First-principles data

non-crystalline HfO2 with 6.7 surface OH groups per square nanometer, reaction O-[C3H9Si]* + InCp → O-In* + [C3H9Si]C5H5 (InCp = (cyclopentadienyl)indium) at a full inhibitor layer of (dimethylamino)trimethylsilane (bound by SiMe3(NMe2) + H* → SiC3H9* + C2H7N; 2.5 per nm²), 1.19 nm² supercell, gas pressure 10 Pa
functional: transition-state theory on r2SCAN+rVV10
remark: not checked against measurements; a higher saddle may lie on the way; from a constrained structure, not a true saddle; one patch of a glass that a learned potential made; with estimated vibrations
log10 of the prefactor of the reaction from the adsorbed state in s⁻¹ (250 °C): 12.5
log10 of the rate constant of the reaction from the adsorbed state in s⁻¹ (250 °C): -13.0

pristine W(110), reaction [C4H9S]* + MoO2(acac)2 → acac* + [C4H9S]MoO2(acac) (MoO2(acac)2 = bis(acetylacetonato)dioxomolybdenum) at a full inhibitor layer of butanethiol (bound by BuSH → C4H9S* + ½ H2; 6.1 per nm²), 1.48 nm² supercell, gas pressure 10 Pa
functional: transition-state theory on r2SCAN+rVV10
remark: not checked against measurements; from a constrained structure, not a true saddle; its electronic state is in doubt; with estimated vibrations
log10 of the prefactor of the reaction from the adsorbed state in s⁻¹ (250 °C): 8.8
log10 of the rate constant of the reaction from the adsorbed state in s⁻¹ (250 °C): -61.1